Calculated properties

Task: estimate the r2SCAN+rVV10 result for a free-standing (100) film of 6 cation layers cut from antipolar orthorhombic (Pbca) HfO2 (indexed on a 10.0 × 5.2 × 5.0 Å cell, with 1 × (O added as a peroxide) on each face per 26 Å² cell) (remark: not checked against measurements).
Answer: vertical distance from cation layer 1 to cation layer 2, counted from the surface and averaged over the upper and lower faces 2.551 Å, vertical distance from cation layer 2 to cation layer 3, counted from the surface and averaged over the upper and lower faces 2.679 Å and vertical distance from cation layer 3 to cation layer 4, counted from the surface and averaged over the upper and lower faces 2.310 Å

Task: estimate the r2SCAN+rVV10 result for a Pca2_1 ZrO2 (101) slab in vacuum (8 cation layers) (polarization along c, fluorine substituted for oxygen 2:1 on both surfaces, 2 O replaced per surface per 37 Å² cell) (remark: not checked against measurements; it may have no barrier to the lower form; only metastable).
Answer: separation of cation layers 1 and 2 (layer 1 at the face with positive polarization charge) 1.519 Å, separation of cation layers 2 and 3 (layer 1 at the face with positive polarization charge) 2.059 Å, separation of cation layers 3 and 4 (layer 1 at the face with positive polarization charge) 1.776 Å, separation of cation layers 4 and 5 (layer 1 at the face with positive polarization charge) 1.873 Å, separation of cation layers 5 and 6 (layer 1 at the face with positive polarization charge) 1.825 Å and separation of cation layers 6 and 7 (layer 1 at the face with positive polarization charge) 1.875 Å

Q: What does r2SCAN+rVV10 give for an isolated slab with 2 metal-atom layers built from bulk P21/c Hf0.5Zr0.5O2 in the (111) orientation (alternating Hf/Zr planes, optimized in-plane lattice constants, areas from the as-cut cell, no adsorbates) (remark: not checked against measurements; the film left that phase as it relaxed, and what it became depends on the search)?
A: The vertical distance from cation layer 1 to cation layer 2, counted from the surface and averaged over the upper and lower faces is 3.056 Å.

Task: estimate the r2SCAN+rVV10 result for a free-standing (100) film of 6 cation layers cut from β (C2/m) Ga2O3 (indexed on a 12.2 × 3.0 × 5.8 Å cell, at +2% biaxial strain, bare) (remark: not checked against measurements).
Answer: vertical distance from cation layer 1 to cation layer 2, counted from the surface and averaged over the upper and lower faces 2.926 Å, vertical distance from cation layer 2 to cation layer 3, counted from the surface and averaged over the upper and lower faces 2.835 Å and vertical distance from cation layer 3 to cation layer 4, counted from the surface and averaged over the upper and lower faces 2.925 Å